- amorphous In-Ga-Zn oxide (In:Ga:Zn = 1:1:2), Zn atom (bonded to 4 O; 3.48 Å from the defect) at an O vacancy holding one H (charge -1; as H on metal; the missing O was bonded to 2 In and 2 Zn; nearest metals Zn at 1.9 Å, In at 2.1 Å, Zn at 2.7 Å, In at 3.0 Å and Ga at 3.2 Å): r²SCAN (remark: such values missed their lab check; a learned potential made the glass; metals trap two of the electrons, and in HSE06 such forms are almost never as stable as charge +1) ⁶⁷Zn quadrupole coupling constant (C_Q) -23.9 MHz, asymmetry parameter of the nuclear quadrupole interaction 0.66
- bare ruthenium (0001) substrate, band of the symmetric C-H stretch of CH3 bonded to Al (one mode per cell) at the reacting site before the step AlMe2* → AlMe* + Me* (earlier: AlMe3 monomer dissociates at its bond to Me), 1.0 nm² cell: r2SCAN+rVV10 (remark: one Me had left the Al atom beforehand, which the equation doesn't show; other bonds also changed, which the equation doesn't show) avg. bond length (stretching bonds) 1.095 angstrom, Cartesian force constant of the bonded pair projected onto the bond axis 30.0 eV/Å²